{"formula": "CH₃CHCH₂ adsorbed on Rh(111) with a precoverage of 4.0 CH₃C nm⁻²", "case": "1.01 nm² surface supercell", "xc": "rev-vdW-DF2", "shortest bond from adsorbate C to surface Rh [Å]": 2.17, "longest C-H bond length within the adsorbate [Å]": 1.11, "longest C-C bond length within the adsorbate [Å]": 1.51}